First-principles data

compound  space group  method  percent a-axis strain at 1% volumetric strain  percent change in lattice parameter c per 1% change in volume
Gd1 Mo1 O4  I41/amd  r2SCAN+U  0.40  0.20
calcium tin oxide  R-3  r2SCAN  0.24  0.51
InMo3Se3  P63/m  r2SCAN  0.48  0.04
La2 O5 Pd2  P42/m  r2SCAN  0.38  0.24
K5La4Si4O16F  I-4  r2SCAN  0.33  0.34
Be1 Cd1 S2  I-42d  r2SCAN  0.26  0.48
Cd1 Pb1 Yb1  P-62m  r2SCAN  0.36  0.29
silver aluminium telluride  I-42d  r2SCAN+rVV10  0.32  0.37